The neutral K self-interstitial in Ge1 K1 Rb1 Zn1 [Amm2] (32-site supercell) was studied in MS0 (remark: doubtful), where its net spin magnetization integrated over the cell equals 0.232 Bohr magnetons and its maximum site-projected spin moment equals 0.014 Bohr magnetons.
A nanosheet of Cl1 Li1 O2 [P4₂/ncm] (1L) was studied in MVS, where its calculated minimum direct band gap equals 4.235 eV.
Within r2SCAN+D3(BJ), a nanosheet of Ba1 F12 Rh2 [P-1] (1L) is found to have a cleavage energy of 0.22 J m-2.
The (1 1 0) facet of Au1 Ni1 Ta1 Ti1 [P4mm] (6.7 Å thick film) was studied in GGA-PBEsol, where its E_surf equals 2.17 J m-2.
Within r2SCAN+D3(BJ), the (10-11) facet of C8 La1 [P6/mmm] (12.7 Å thick film) is found to have a N(E) within ~0.2 eV of EF of 0.166 states/eV per atom.
Within HSE, a neutral Mg vacancy defect in In1 Mg2 N1 [R-3m] (28-site supercell) (remark: doubtful) is found to have a N(E) within ~0.4 eV of EF of 0.202 states/eV per atom.
Within r²SCAN, As1 Bi1 Hg1 [P3m1] is found to have an atomic volume of 29.3 Å³ per atom.
A neutral H interstitial in Ni8Ge [I4/mmm] (27-atom cell) was studied in r²SCAN (remark: doubtful: the average over energy may be far from the value at the Fermi level itself, and can even change the other way), where its spin polarisation of the electronic states near the Fermi level equals -57.63 %.